Simulation summary

Formula	Symmetry	Theory	Result
Al2 Rh1	#123	MACE-MPA-0 (machine-learned potential)	C44 58.64 GPa
Nb3 Se4	#176	PET-MAD-S 1.6 (machine-learned potential)	C44 60.32 GPa; Poisson's ratio from the Hill-averaged bulk and shear moduli 0.220; longitudinal sound velocity vl (polycrystalline) 4.595 km/s; vt (polycrystal) 2.752 km/s; θD^el 323.1 K